We ran PET-OMat-S (machine-learned potential) on trigonal Bi6Se5Te (No. 156) (remark: doubtful: it includes the strain energy of another functional's geometry) and found that its formation enthalpy is -0.27 eV atom⁻¹.